tetragonal (P42/nmc) phase of ZrO₂ doped with Be on 3.12% of cation sites, with 1.56% of the O sites vacant for charge compensation, epitaxially strained to the (111) plane of the polar phase at -2% biaxial strain, in its own lowest-energy orientation, single Zr₃₁BeO₆₃ SQS / r²SCAN+rVV10 (remark: this method missed its lab check; linear only in small fields) / tr(ε^S)/3 (static, relative) 40.9 / static ε^S33 in the film frame, fourfold axis at ~55° to the film normal 50.4 / smallest eigenvalue of the static εr tensor at zero strain change 19.6 / middle eigenvalue of the static dielectric tensor at fixed strain 38.8 / largest principal static εr at constant strain 64.4
beta-Mn-type Re₂Mo₃C, r2SCAN-relaxed structure / r²SCAN with spin–orbit coupling + Boltzmann transport with a constant mean free path (remark: not checked against measurements) / three-axis-averaged transverse orbital Δρ/ρ(0) at Bℓ = 100 T nm (ℓ the mean free path) 5.3 % / three-axis-averaged transverse orbital Δρ/ρ(0) at Bℓ = 1000 T nm (ℓ the mean free path) 91 % / orbital magnetoresistance with field parallel to current (average of three axes, B times mean free path = 100 T nm) 3.0 % / orbital magnetoresistance with field parallel to current (average of three axes, B times mean free path = 1000 T nm) 33 %
bare Mo(110), reaction Mo(NtBu)2(NMe2)2 → Mo(NtBu)2(NMe2)* + NMe2* (Mo(NtBu)2(NMe2)2 = bis(tert-butylimido)bis(dimethylamido)molybdenum) at a full inhibitor layer of aniline (bound by aniline → C6H6N* + ½ H2; 2.6 per nm²), less one molecule per cell,, 1.54 nm² cell / rev-vdW-DF2//r²SCAN+rVV10 (remark: not checked against measurements; a product has no bond to the surface, and might desorb) / ΔEr for forming the adsorbed products from the non-interacting reactants -0.88 eV
amorphous InGaZnO4 of low density (5.53 g/cm³), Zn atom (with a share of the trapped electrons; neighbours O at 1.91 and 2.03 Å; nearest metal Ga at 2.50 Å; 1.75 Å from the defect) at an O vacancy (charge 0; the missing O was bonded to 1 Ga and 3 Zn; nearest metals Zn at 1.7 Å, Ga at 1.8 Å, Zn at 2.2 Å, Zn at 3.3 Å and Zn at 3.5 Å) / LAK ΔSCF on r²SCAN geometries (remark: not checked against measurements; a learned potential made the glass) / core-electron binding energy shift ΔCEBE of Zn 2p from the Zn mean in the defect-free film 0.09 eV
CI₃ + H channel of gas-phase CHI₃ dissociation / CCSD(T)//ωB97X-D3(BJ) (remark: not checked against measurements) / bond dissociation energy D_0 3.85 eV
an O vacancy with added NH near the interface of amorphous HfO2 on amorphous In2O3, 0.6 Å into the amorphous In2O3 from interface 1 / DFT (r2SCAN) (remark: one site in one model; not checked against measurements) / Eb (positive if bound) relative to an isolated NH radical at fixed charge +1 3.16 eV / Eb (positive if bound) relative to an isolated NH radical at fixed charge 0 4.08 eV
the gas-phase dissociation Ni(C2H4)(CO)3⁻ (in loosely held pieces) → Ni(CO)3⁻ + C2H4 / ωB97M-V//ωB97X-D3(BJ) (remark: not checked against measurements) / dissociation energy (T = 0 K) 0.10 eV
amorphous SiO₂ with 4.1 OH/nm², reaction O-H* + SiH3(NSi2H6) → O-SiH3* + disilazane, surface cell area 1.45 nm², p = 10 Pa / transition-state theory on r²SCAN+rVV10 (remark: this method missed its lab check on sticking probabilities; one patch of a glass that a learned potential made; the slab has a lower form) / Arrhenius activation energy for reaction from the adsorbed state (250 °C) 0.53 eV / log10(A / s⁻¹) for the reaction from the adsorbed state at 250 °C 11.1 / log k (base 10, k in s⁻¹) for the surface reaction from the adsorbed state at 250 °C 6.0 / lg(k_rev/s⁻¹), T = 250 °C 1.8 / log10 of the reaction probability at 250 °C -5.9
2×1-reconstructed (100) face of silicon with each row consisting of identically oriented NH₂–Si–Si–H dimers, band of the N-H stretch of weakly hydrogen-bonded NH bonded to two Si (one mode per cell) at the reacting site after the step N-H* + SiMe3(NMe2) → N-SiMe3* + HNMe2, supercell cross-section 1.2 nm² / r²SCAN+rVV10 (remark: the product may have lower forms) / ν̃_harm 3369 cm⁻¹ / harmonic wavenumber with deuterium substituted for hydrogen 2463 cm⁻¹
alpha-aluminum(III) oxide (space group #167), La dopant on an Al site, charge q = 0, with off-site relaxation of La, n_def = 1×10²⁰ cm⁻³, avg. over directions / PBEsol (partly with r²SCAN force constants) + T-matrix and Boltzmann transport (remark: the same calculation in r2SCAN missed its lab check; may not be converged in the phonon mesh) / LTC at 300 K with the defect modelled solely by its mass difference ΔM 27.2 W/m-K / lattice thermal conductivity κL at 300 K including only the force-constant perturbation of the defect 30.1 W/m-K
the reaction CCCCHO* + O* → CCCCO* + OH* on Ru(10-11) / rev-vdW-DF2 (remark: not checked against measurements) / reaction energy with each species adsorbed separately 0.73 eV
gas-phase dissociation RuCp(allyl)(CO) → Ru(allyl)(CO) + Cp / ωB97M-V//ωB97X-D3(BJ) (remark: not checked against measurements) / bond dissociation energy D_0 4.29 eV
polar orthorhombic (Pca21) Hf₀.₅Zr₀.₅O₂ with Ce on 6.25% of the cation sites, (111) film, in-plane biaxial strain +1%, a single quasi-random Hf₁₅Zr₁₅Ce₂O₆₄ configuration, best (lowest) unconstrained path found for reversing P in 32 f.u. / HSE06 on r²SCAN+rVV10 geometries (remark: not checked against measurements; its saddle is one of uniform reversal) / energy barrier for polarization reversal 44.0 meV per formula unit
WF6 adsorbed on θ-TaN(0001), with a full layer of NH in the places of the next N, coverage 1.12 per nm², intact / r²SCAN+rVV10 (remark: the program warned about an electronic state; an idealized termination) / shortest adsorbate-surface W(ads)···H(surf) contact (non-bonded) 3.26 angstrom / largest change in tungsten-fluorine bond length on adsorption 0.059 angstrom
gaseous Nb(SiH3)F4, name: tetrafluoro(silyl)niobium / ωB97X-D3(BJ) / largest fluorine–niobium–silicon bond angle 116 degrees
isolated Cu adatom at an W-alloyed A-type step edge on Cu(111) (W in alternate edge sites) / transition-state theory on r²SCAN+rVV10 with PBEsol's prefactor (remark: this method missed its lab check on barriers; the slab's magnetism may be an artefact; the added element's arrangement is assumed) / single-path hop rate of a step-attached adatom along the step foot at 25 °C 1.5e+06 s⁻¹ / single-path hop rate of a step-attached adatom along the step foot at 100 °C 3e+07 s⁻¹ / single-path hop rate of a step-attached adatom along the step foot at 250 °C 8.8e+08 s⁻¹ / single-path hop rate of a step-attached adatom along the step foot at 400 °C 5.8e+09 s⁻¹
TiO₂ in the rutile structure with Sc on 2 of the Ti sites and 1 O site left vacant in 8 formula units, lowest arrangement found, (110) film clamped to the lattice of RuO2, space group Imm2 / DD-PBE0 on r²SCAN+rVV10 geometries (remark: not checked against measurements; for one orientation of the dopants) / calculated VBM–CBM gap 4.2 eV
gaseous AlCl(NiPr2)⁺, cation of: chloro(diisopropylamido)aluminium / ωB97M-V//ωB97X-D3(BJ) / GS spin multiplicity 1
gas-phase reaction In(OiPr) → InH + Me2CO / PBE0-D3(BJ)//ωB97M-V (remark: not checked against measurements; the saddle lies below the separated products) / one-step enthalpy of the transition state relative to the reactants at 298 K 111.6 kJ mol⁻¹
gaseous In(C17H30N3)(Me)2 (C17H30N3 has SMILES C1CCC(N=C([N-]C2CCCCC2)N2CCCC2)CC1), from the crystal with space group Pbcn, 4 formula units per primitive cell, hypothetical packing copied from the Al analogue / rev-vdW-DF2 / molecular dipole moment 3.77 D / mean In-N bond length 2.243 angstrom / mean In-C bond length 2.177 angstrom
C49 hafnium disilicide / LAK (remark: not checked against measurements) / ρ₀λ product along a (constant mean free path approximation) 19.6 ×10⁻¹⁶ Ω m² / product of bulk resistivity and electron mean free path for current along b, with constant mean free path 40.3 ×10⁻¹⁶ Ω m² / (ρ₀λ)_c, constant mean free path 15.9 ×10⁻¹⁶ Ω m² / direction-averaged ρ₀λ product (constant mean free path approximation) 21.6 ×10⁻¹⁶ Ω m²
an adlayer of atomic N on Si-terminated TiSi(210) (axes b < c < a), 0.97 nm² cell / optB88-vdW//rev-vdW-DF2 (remark: not checked against measurements; the surface itself rearranges; the thin slab's top layer has slid) / adlayer formation energy per adsorbate at 14.4/nm², with gas-phase N₂ as the reference state -1.06 eV
amorphous 3:1:1 indium-gallium-zinc oxide, O atom (bonded to 2 In and 1 Zn; to 2 In and 2 Zn without the defect; 2.99 Å from the defect) at an O vacancy holding one H (charge -1; as H on metal; the missing O was bonded to 2 In and 1 Zn; nearest metals Ga at 1.1 Å, Zn at 1.8 Å, Zn at 2.0 Å, In at 3.3 Å and Zn at 3.4 Å) / HSE06 on r²SCAN geometries (remark: such values missed their lab check; a learned potential made the glass; it may ionize in a larger cell; metals trap two of the electrons, and in HSE06 such forms are almost never as stable as charge +1) / oxygen-17 quadrupolar coupling C_Q -3.89 MHz
Hf5Ir3 (space group P63/mcm), r2SCAN structure / r²SCAN + Boltzmann transport with a constant relaxation time (remark: this method missed its lab check on Hall coefficients for a constant mean free path; so anisotropic that a polycrystal's value can lie far from the mean) / ordinary RH (B ∥ a, B → 0, 295 K) -0.203 ×10⁻¹⁰ m³/C / RH (ordinary, B → 0, B ∥ c, T = 295 K, negative if electron-like) -24.2 ×10⁻¹⁰ m³/C / ordinary ⟨RH⟩ (295 K, B → 0, orientation average) -8.19 ×10⁻¹⁰ m³/C